Q: What does PET-OMAD-S (machine-learned potential) give for a neutral Nb-site vacancy (site 1 of 2) in Nb₃Ag [P2/m, #10] (32-atom supercell, Nb-rich conditions)?
A: The energy of formation is 1.86 eV.

Q: What does PBEsol give for the (100) surface of Pt₂GeSi [Pmn2₁, #31] (thickness t = 5.4 Å)?
A: The N(E) within ~0.2 eV of E_F is 0.451 states/eV per atom.

Q: What does r2SCAN give for the (10-10) surface of wurtzite InSb [P63mc] (15.9 Å film)?
A: The nearest-neighbor distance averaged over all atoms is 2.816 Å, the film thickness (nucleus to nucleus) is 13.99 Å and the shortest nearest-neighbor distance is 2.755 Å.

Q: What does PBE give for N substituting for O (next to 1 Ga and 3 Zn) in InGaZnO4 [R3m] (1 in 16)?
A: The energy of substitution is 4.71 eV.

Task: estimate the PBE result for NaBiS2 [R-3m].
Answer: volume 24.5 Å³/atom

Task: estimate the PET-OMat-S (machine-learned potential) result for Ga₄PAsSb₂ [Cm, #8].
Answer: bulk modulus K 54 GPa

Q: What does SevenNet-0 (machine-learned potential) give for Hf₃Ta₉In₁₀ [C2/m, #12]?
A: The volume is 21.1 Å³/atom.

Q: What does PBE give for TaAg3 [I4/mmm]?
A: The N(E) within ~0.4 eV of E_F is 0.486 states/eV per atom.

Task: estimate the PBEsol result for the (112̄0) surface of CdHgTe₂ [P3m1, #156] (thickness t = 6.9 Å).
Answer: nearest-neighbor distance averaged over all atoms 2.762 Å, film thickness (nucleus to nucleus) 4.962 Å and shortest nearest-neighbor distance 2.742 Å

Task: estimate the PBE result for a Zn dopant on an Al site in AlN (aluminium nitride) [F4̄3m, #216] (3.7% Zn substitution).
Answer: M_tot per cell 0.999 μB and maximum spin magnetic moment on a single atom 0.113 μB

Q: What does rVV10 give for a Sb dopant on a Mo site (next to 6 S) in Mo₃CrS₄Se₄ [P3m1, #156] (substituted fraction x = 1/9)?
A: The energy of substitution is 4.59 eV.

Task: estimate the PBEsol result for the (101̄0) surface of BaTaS₃ [P6₃/mmc, #194] (thickness t = 5.9 Å).
Answer: nearest-neighbor distance averaged over all atoms 2.602 Å, film thickness (nucleus to nucleus) 4.016 Å and shortest nearest-neighbor distance 2.455 Å